DFT results

LiZn2InTe4 (space group I-42m) was studied in r²SCAN+rVV10, where its ρ equals 5.26 g/cc, its energy relative to competing phases equals 9 meV per atom and its E_coh per atom equals 2.84 eV/atom.
Within r²SCAN, Sc6HfNb5O24 (space group P-1) (remark: the magnetic order is undecided) is found to have a largest site-resolved magnetic moment of 0.39 μ_B, a magnetisation μ0M of 0.03 T and a magnetic energy difference ΔE = E_other − EFM (lowest-energy other order) of 4 meV per magnetic atom.